formula; symmetry; case; theory; remark; result
GeAs₂S₄; R3̄m, No. 166; -; HSE06; -; calculated E_g^dir 1.162 eV
Sr3GeO5; P-43m; at 10 GPa; PBEsol; without LO-TO splitting; highest phonon wavenumber at q = 0 (without LO–TO splitting) 795 cm-1
MoHfTaC3; Imm2; -; PBEsol; -; average volume per atom 11 Å^3/atom
GaTlK₂Se₆; Cm, No. 8; -; PET-OMat-S (machine-learned potential); without LO-TO splitting; highest phonon wavenumber at q = 0 (without LO–TO splitting) 201 cm-1
GaAl₂Zr₆C₃; C2/m, No. 12; -; r²SCAN; -; "minimum distance from Zr to its nearest neighbors 2.296 Å; distance from Zr to its farthest first-shell neighbor 2.306 Å"
HfS; F4̄3m, No. 216; -; PBEsol; -; average volume per atom 22 Å^3/atom
beta-Mo₂HfO₈; C2/c, No. 15; (001) biaxial strain, ε = +2%; HSE06; -; calculated E_g^dir 4.410 eV
Al₃Ga₃TeSe₂S₃; P31m, No. 157; (0001) biaxial strain, ε = -1%; DSH+SOC; -; calculated E_g^dir 2.724 eV
Al₄PAs₃; Amm2, No. 38; -; r²SCAN; without LO-TO splitting; highest phonon wavenumber at q = 0 (without LO–TO splitting) 405 cm-1
Ta₂Se₃; P2₁/m, No. 11; (100) in-plane biaxial strain of +2.4%, no out-of-plane cell relaxation; HSE12s+SOC; -; DOS within ~0.2 eV of E_F 0.291 states/eV per atom
SnRuLa; P4/nmm, No. 129; -; r²SCAN; -; "cell length a 4.609 Å; unit-cell edge length c 7.153 Å; ρ_calc 7.841 g/cm³; avg. NN distance r_NN 2.844 Å"
HfTi₂Sb; P4/mmm, No. 123; -; PBEsol; -; "ρ_0λ averaged over transport directions 12.62 10⁻¹⁶ Ω m²; basal-plane ρλ 12.75 10⁻¹⁶ Ω m²; ρλ product along [001] 12.38 10⁻¹⁶ Ω m²; Poisson's ratio (Voigt–Reuss–Hill average) 0.313"
GaAlBa₆O₁₀; I4̄2m, No. 121; -; PBEsol; -; "DOS within ~0.4 eV of E_F 0.894 states/eV per atom; isotropic shear modulus μ (Hill approximation) 35.94 GPa; E_Hill 93.32 GPa; max. Γ phonon freq. (computed cell) 722.0 cm-1; ΔE_mix vs. I4/mcm Ba₃AlO₅ and I4/mcm Ba₃GaO₅ 0.476 meV atom⁻¹; Poisson's ratio (Voigt–Reuss–Hill average) 0.298"
Ta2GaSi; R3m; -; r²SCAN; -; "ρ_calc 10.98 g/cm³; avg. NN distance r_NN 2.541 Å; cell length a 3.452 Å; unit-cell edge length c 20.21 Å; mean distance d_avg of the 6 nearest atoms from the Si site 2.479 Å"
VTi₃CN; Imm2, No. 44; -; PBEsol+DMFT; -; "largest long-lived d-shell local moment in the paramagnetic state 0.262 μB; largest instantaneous d-electron local moment 1.858 μB; mass enhancement factor 1.278"
Ti₂ZrHfN₄; Pmm2, No. 25; -; PBEsol; -; "DOS within ~0.2 eV of E_F 0.277 states/eV per atom; isotropic shear modulus μ (Hill approximation) 155.0 GPa; E_Hill 391.7 GPa; Poisson's ratio (Voigt–Reuss–Hill average) 0.263; longitudinal wave speed c_L in a polycrystal 7.600 km s⁻¹; transverse acoustic velocity v_T in polycrystalline form 4.308 km s⁻¹"
Si₆GeC₅; P31m, No. 157; -; HSE06; -; lowest zone-center optical phonon frequency (negative if imaginary) 189.4 cm-1
wurtzite MgTe; P63mc; +0.75% biaxial strain in the (0001) plane; r²SCAN; -; "elastic strain energy 0.785 meV atom⁻¹; mean in-plane stress (negative in compression) 0.497 GPa"
GaAlIr₂; Fm3̄m, No. 225; -; HSEsol; -; average volume per atom 13 Å^3/atom
BiIn₄; P3̄m1, No. 164; -0.8% [11̄00] uniaxial strain; r²SCAN; without LO-TO splitting; highest phonon wavenumber at q = 0 (without LO–TO splitting) 112 cm-1
CdBa₂C₃N₆; C2/m, No. 12; -; PET-MAD-S 1.6 (machine-learned potential); -; average volume per atom 17 Å^3/atom
Rb₂Cs₂OBr₂; I4/mmm, No. 139; -; SevenNet-0 (machine-learned potential); -; average volume per atom 41 Å^3/atom
Sc2SbAsO6; R3m; -1.6% biaxial strain in the (10-10) plane; r²SCAN-L; -; "elastic strain energy 3.887 meV atom⁻¹; mean in-plane stress (negative in compression) -2.145 GPa"
MnCd₄Se₂Te₃; Imm2, No. 44; -; PBEsol; not the ground state; average volume per atom 31 Å^3/atom